DFT results

formula, symmetry, case, experiment, functional, theoretical band gap [eV]
NaLiNb2O6, R3, -0.75% biaxial strain in the (11-20) plane, -, optB88-vdW, 3.2
SnPb3Te4, P4/mmm, -, -, GGA-PBE, 0.4
Sn2CdAu, P-3m1, "biaxial ε_∥ = -1.5%, (10-10) plane", -, GGA-PBEsol, 0.0
cubic hafnium dioxide, -, -, HfO2 (phase not stated): band gap 5.5 eV (bulk), rSCAN, 4.4
TaBiPb2O6, Amm2, "biaxial ε_∥ = -0.75%, (001) plane", -, HSE06@PBE, 2.3
GaCu3N, Pm-3m, -, -, r2SCAN+SOC, 0.0
TiMoRu3Ni3, P4mm, -, -, rSCAN, 0.0
SnInAuPd3, P3m1, -, -, GGA-PBE, 0.0
C40 chromium disilicide, -, -, band gap 0.3 eV (approximate), GW (G₀W₀@PBE), 0.5
MnCdO2, R-3m, "biaxially strained by +2.4% in the (0001) plane, cell otherwise fixed", -, AM05, 0.0
tetragonal lead titanium oxide, P4mm, -, -, TPSS, 1.7
orthorhombic perovskite rubidium niobate, -, -, -, GW (G₀W₀@PBE), 3.5
orthorhombic platinum monosilicide, Pnma, -, "band gap 0 eV (B31, a metal, no gap)", SCAN, 0.0
AlGaNP, Pmm2, "biaxial ε_∥ = +0.5%, (010) plane", -, DFT-LDA, 0.0
tungsten disulphide, P6_3/mmc, "biaxial ε_∥ = -1.2%, (0001) plane", "unstrained WS2 (P63/mmc): band gap 1.4 eV (bulk, indirect)", GW (G₀W₀@LDA), 1.4
AlIn3As4, Pmm2, -, -, DFT-LDA, 0.2